{"compound": "Al4NSb3", "space_group": "#65", "method": "LDA", "remark": "doubtful: it relaxed to a cell whose proportions differ from the given one's by over 8%", "formation energy [eV atom⁻¹]": 0.3}
{"compound": "TaNb3As2Bi2", "space_group": "Pmm2", "method": "r2SCAN", "formation energy [eV atom⁻¹]": -0.2}
{"compound": "TlAlZr2O6 (thallium aluminum zirconium oxide)", "space_group": "#38", "method": "SevenNet-0 (machine-learned potential)", "formation energy [eV atom⁻¹]": -2.6}
{"compound": "Ba3N (barium nitride)", "space_group": "#193", "method": "PBEsol", "remark": "doubtful", "formation energy [eV atom⁻¹]": -0.4}
{"compound": "ordered Ta0.5Nb0.5N", "space_group": "#174", "method": "PBEsol", "remark": "doubtful: it includes the strain energy of another functional's geometry", "formation energy [eV atom⁻¹]": -1.3}
{"compound": "ordered GaAs0.25Sb0.75", "space_group": "#65", "method": "PBEsol", "remark": "doubtful: it relaxed to a cell whose proportions differ from the given one's by over 8%", "formation energy [eV atom⁻¹]": 0.1}
{"compound": "CrS2", "space_group": "P-3m1", "method": "LDA", "remark": "doubtful: it includes the strain energy of another functional's geometry", "formation energy [eV atom⁻¹]": -0.6}
{"compound": "InAlO3 (indium aluminum oxide)", "space_group": "#161", "method": "WC", "remark": "doubtful: it includes the strain energy of another functional's geometry", "formation energy [eV atom⁻¹]": -2.4}
{"compound": "HfNbN2", "space_group": "P-6m2", "method": "rSCAN", "formation energy [eV atom⁻¹]": -1.6}
{"compound": "intermetallic WNbCo6", "space_group": "#187", "method": "WC", "remark": "doubtful: it includes the strain energy of another functional's geometry", "formation energy [eV atom⁻¹]": -0.2}
{"compound": "Zr2AlC MAX phase", "space_group": "P63/mmc", "method": "PBEsol", "formation energy [eV atom⁻¹]": -0.7}
{"compound": "AgAlSeS", "space_group": "I212121", "method": "LDA", "formation energy [eV atom⁻¹]": -0.7}
{"compound": "ordered WTaS0.5Se3.5", "space_group": "#156", "method": "PBE", "remark": "doubtful: it includes the strain energy of another functional's geometry", "formation energy [eV atom⁻¹]": -0.7}
{"compound": "intermetallic ZrCrMn", "space_group": "#38", "method": "PBE", "formation energy [eV atom⁻¹]": -0.1}
{"compound": "ordered Sc0.25In0.25Al0.5N", "space_group": "#6", "method": "PET-MAD-S 1.6 (machine-learned potential)", "formation energy [eV atom⁻¹]": -1.2}
{"compound": "AuAg2NiIn", "space_group": "R3m", "method": "WC", "remark": "doubtful: it includes the strain energy of another functional's geometry", "formation energy [eV atom⁻¹]": 0.1}